Pd<sub>2</sub>ScYSb<sub>2</sub> (Pm), 121Sb Mössbauer resonance by r2SCAN -> average isomer shift relative to InSb 1.89 mm/s
Li2Sb (P-62c), 121Sb Mössbauer spectrum by r2SCAN -> average isomer shift relative to InSb 0.49 mm/s
ZrTi3Sb4 (R3), 121Sb Mössbauer spectrum by r2SCAN -> average isomer shift relative to InSb 0.74 mm/s
AmLa<sub>3</sub>Li<sub>2</sub>Sb<sub>2</sub>O<sub>12</sub> (P1), 121Sb Mössbauer resonance by r2SCAN -> average isomer shift relative to InSb 8.07 mm/s
AuSb<sub>2</sub> (gold diantimonide) (Cmcm), 121Sb Mössbauer resonance by r2SCAN+rVV10 -> average isomer shift relative to InSb -2.10 mm/s
BiSb<sub>3</sub>Te<sub>6</sub> (R3m), 121Sb Mössbauer resonance by r2SCAN+rVV10 -> average isomer shift relative to InSb -6.19 mm/s
ZrTi2Sb3 (Pmc21), 121Sb Mössbauer spectrum by r2SCAN -> average isomer shift relative to InSb 1.11 mm/s
Sr<sub>7</sub>Sb<sub>3</sub>N<sub>2</sub> (I4/mmm), 121Sb Mössbauer resonance by r2SCAN+rVV10 -> average isomer shift relative to InSb 1.40 mm/s